At the HSE06 level, CsHgCl3 (space group I4/mcm) shows a calculated bandgap energy of 1.35 eV.